DFT results

DD-r2SCAN predicts that the Nb-Zn pair (Nb<sub>Sn</sub>–Zn<sub>Sn</sub>) in rutile SnO<sub>2</sub> (space group P4<sub>2</sub>/mnm, no. 136) (global-minimum configuration found for each charge state) (remark: not checked against measurements) has a lowest principal value of the elastic dipole (positive if it expands the crystal) (charge -1, Fermi level at the valence band top) of -2.6 eV, a middle principal value of the elastic dipole (positive if it expands the crystal) (charge -1, Fermi level at the valence band top) of -1.5 eV and a highest principal value of the elastic dipole (positive if it expands the crystal) (charge -1, Fermi level at the valence band top) of 2.7 eV.
hybrid DFT (HSE06) gives the Sb interstitial in zinc-blende InP (space group F-43m, no. 216) (lowest-energy state along the hop path) (remark: a rival form or path lies close; the same calculation in r2SCAN missed its lab check) a lowest principal value of the elastic dipole (positive if it expands the crystal) (charge +1, Fermi level at the valence band top) of 9.1 eV, a middle principal value of the elastic dipole (positive if it expands the crystal) (charge +1, Fermi level at the valence band top) of 15.7 eV and a highest principal value of the elastic dipole (positive if it expands the crystal) (charge +1, Fermi level at the valence band top) of 23.5 eV.